CsAlSi in P63/mmc / DFT (PBEsol) / lowest q = 0 optical phonon frequency ν_opt (minus sign if imaginary) 38.72 cm⁻¹
Pb3 Se2 Sn1 Te2 in Fmm2, no. 42 / MACE-MPA-0 (machine-learned potential) / lowest q = 0 optical phonon frequency ν_opt (minus sign if imaginary) -30.83 cm⁻¹
Sr2CuAgP2 in P-6m2 / DFT (PBEsol) / lowest q = 0 optical phonon frequency ν_opt (minus sign if imaginary) 86.79 cm⁻¹
Ta2 Tl1 in I4/mmm, no. 139 / DFT (PBEsol) / lowest q = 0 optical phonon frequency ν_opt (minus sign if imaginary) 113.3 cm⁻¹